DFT results

Ru(dmbd)(CO)3(ads) → Ru(CO)3(ads) + dmbd(ads) on Ru(0001) bearing 7.5 CO per square nanometre, 1.59 nm² cell, dmbd: 2,3-dimethylbutadiene by RPBE//rev-vdW-DF2 (remark: the clean surface's value is doubtful; DFT didn't follow the whole path; an earlier saddle may be higher) => change in apparent activation energy relative to the clean surface, both measured from the gas phase 4.24 eV